DFT results

| Crystal | Symmetry | Method | Result |
|---|---|---|---|
| Sc2MgAu4Zn | R-3m, rhombohedral | r2SCAN | Bader partial charge averaged over Sc sites 1.67 e; Bader partial charge averaged over Mg sites 1.60 e; Bader partial charge averaged over Au sites -1.33 e; Bader partial charge averaged over Zn sites 0.36 e |
| Ti4AlSn | C2/m, monoclinic | r2SCAN | second-order elastic constant C46 -1.5 GPa |
| Rb7Au5H2 | Immm, orthorhombic | r2SCAN | ε2^inter(0.5 eV) 21; ε2^inter(0.75 eV) 9.8; ε2^inter(1 eV) 6.4; ε2^inter(1.25 eV) 2.0; ε2^inter(1.5 eV) 1.2; ε2^inter(2 eV) 0.74 |
| Sr3LaZn4 | P4/mmm, tetragonal | r2SCAN | reflectivity (450 nm) 60 %; reflectivity (550 nm) 63 %; reflectivity (633 nm) 59 %; reflectivity (650 nm) 60 % |